- TiAl₅ [C2/m, #12]: HSE06 hybrid DFT density of states within about 0.4 eV of the Fermi level 0.472 states/eV per atom
- MgMnSi [P4/nmm, #129], neutral V(Mn), supercell of 24 atoms: MGGAC density of states within about 0.4 eV of the Fermi level 0.448 states/eV per atom, spin polarisation near the Fermi level -11.84 %, net spin moment of the cell 16.98 μB, largest spin moment on one atom 3.021 μB
- LaYAuZn [P4mm], neutral Au interstitial, 32-atom cell: r2SCAN+SOC density of states within about 0.4 eV of the Fermi level 0.737 states/eV per atom
- ScNbRuRh [F4̄3m, #216], neutral V(Ru), supercell of 32 atoms: DFT-LDA density of states within about 0.4 eV of the Fermi level 0.814 states/eV per atom
- Ti₆PdSb₂ [P31m, #157], neutral V(Sb), supercell of 27 atoms: r2SCAN meta-GGA density of states within about 0.4 eV of the Fermi level 1.059 states/eV per atom
- Sr₂Au₅Al₅ [Pmmm, #47], In(Al) (next to 3 Al and 5 Au), 1 of 10 replaced: HSE06 hybrid DFT density of states within about 0.4 eV of the Fermi level 0.318 states/eV per atom
- Ru3CuAl4 [P4/mmm], neutral Ru vacancy (site 3 of 3), 32-atom cell: r2SCAN meta-GGA density of states within about 0.4 eV of the Fermi level 0.340 states/eV per atom
- Nb₃V₂N₅ [P6̄m2, #187], As(N) (next to 3 Nb and 3 V), 1 of 20 replaced: HSE12s density of states within about 0.4 eV of the Fermi level 0.085 states/eV per atom
- Sr2Rh4AgSn3 [P-4m2], neutral Ag-on-Rh antisite (site 2 of 3), 30-atom cell: SOGGA11 density of states within about 0.4 eV of the Fermi level 0.527 states/eV per atom
- BaMg₂AuSi [I4mm, #107], Cd(Au), 1 of 5 replaced: HSE06 hybrid DFT density of states within about 0.4 eV of the Fermi level 0.347 states/eV per atom
- MAX-phase Zr₂InN, Si(In), 1 of 8 replaced: r2SCAN meta-GGA density of states within about 0.4 eV of the Fermi level 0.384 states/eV per atom
- ordered ZrW₀.₅Mo₀.₅C₂ [P2/m, #10], neutral V(C) (next to 1 Mo, 2 W and 3 Zr), supercell of 32 atoms: r2SCAN+SOC density of states within about 0.4 eV of the Fermi level 0.309 states/eV per atom
- Ti8Nb2C7N [Cc], far pair: r2SCAN meta-GGA density of states within about 0.4 eV of the Fermi level 0.359 states/eV per atom, interaction energy of the pair (negative for attraction) -0.022 eV
- B2 nickel monoaluminide [Pm3̄m, #221]: vdW-DF-cx density of states within about 0.4 eV of the Fermi level 0.444 states/eV per atom
- ordered Hf₀.₅Ti₀.₅TaSe₄, I(Se) (site 1 of 8) in a sheet, 1 of 32 replaced: HSE06 hybrid DFT density of states within about 0.4 eV of the Fermi level 0.202 states/eV per atom
- MgLaNi4 [F-43m]: r2SCAN meta-GGA density of states within about 0.4 eV of the Fermi level 0.818 states/eV per atom
- Sr₂MgAu₄Ge₃ [P4̄m2, #115]: DFT-LDA density of states within about 0.4 eV of the Fermi level 0.403 states/eV per atom
- LuAgSn [P31m], Bi substituting for Sn (next to 3 Ag and 6 Lu), 1 in 9: HISS density of states within about 0.4 eV of the Fermi level 0.166 states/eV per atom
- CaW₂B₆ [Immm, #71], neutral V(B) (3-fold site), supercell of 27 atoms: HISS density of states within about 0.4 eV of the Fermi level 0.241 states/eV per atom
- Sc₃Te₂S₂ [P1̄, #2]: HSEsol density of states within about 0.4 eV of the Fermi level 0.255 states/eV per atom
- AuCu₂I₂Br₂ [Cmm2, #35]: MS-PBEl density of states within about 0.4 eV of the Fermi level 0.788 states/eV per atom
- columbium (Nb) [Im3̄m, #229], Al(Nb), 1 of 32 replaced: DFT (PBEsol) density of states within about 0.4 eV of the Fermi level 1.282 states/eV per atom
- IrAl3 [P63/mmc], As substituting for Ir, 25% As: MS-PBEl density of states within about 0.4 eV of the Fermi level 0.251 states/eV per atom
- ordered Ta₀.₆Nb₀.₄ [I4/mmm, #139], Mo(Ta) (next to 4 Nb and 4 Ta), 1 of 15 replaced: MS-PBEl density of states within about 0.4 eV of the Fermi level 1.294 states/eV per atom
- PtCu₃ [Pm3̄m, #221]: DFT-LDA density of states within about 0.4 eV of the Fermi level 0.484 states/eV per atom
- Ti₂CrMoC₄ [P1̄, #2], neutral V(Ti), supercell of 32 atoms: r2SCAN+rVV10 density of states within about 0.4 eV of the Fermi level 0.343 states/eV per atom, spin polarisation near the Fermi level 2.35 %, net spin moment of the cell 0.114 μB, largest spin moment on one atom 1.836 μB
- BaLaPd₂Sb₂ [P3̄m1, #164], P(Sb), 1 of 8 replaced: r2SCAN meta-GGA (remark: doubtful) density of states within about 0.4 eV of the Fermi level 0.376 states/eV per atom
- Sr2Ni4SnSb3 [P-4m2], neutral Sn-on-Sr antisite, 30-atom cell: r2SCAN meta-GGA density of states within about 0.4 eV of the Fermi level 0.535 states/eV per atom
- ordered Hf₀.₅Ti₀.₅NbCoSi₂ [Cm, #8]: HSE06 hybrid DFT density of states within about 0.4 eV of the Fermi level 0.388 states/eV per atom, energy of mixing from HfNbCoSi2 and TiNbCoSi2 in the C2/m structure 4.787 meV/atom
- AgCo₃IrAl₃ [P4mm, #99]: EV93 density of states within about 0.4 eV of the Fermi level 0.710 states/eV per atom, spin polarisation near the Fermi level -46.62 %, largest spin moment on one atom 1.814 μB
- WC-type tantalum(III) nitride, As(Ta), 1 of 18 replaced: BEEF-vdW density of states within about 0.4 eV of the Fermi level 0.108 states/eV per atom
- CoNi₄Cu₃ [P2/m, #10], neutral Cu(Co), supercell of 32 atoms: EV93 density of states within about 0.4 eV of the Fermi level 1.154 states/eV per atom, spin polarisation near the Fermi level -48.91 %, net spin moment of the cell 11.09 μB, largest spin moment on one atom 1.787 μB